Co/Si-terminated CoSi$_{2}$(110) with adsorbed CHCHNH$_{2}$
functional: rev-vdW-DF2
d(N–H) in the adsorbate: 1.03 Å